First-principles data

* KNbTe2 (space group P-6m2, #187): TASK computed minimum direct band gap 0.842 eV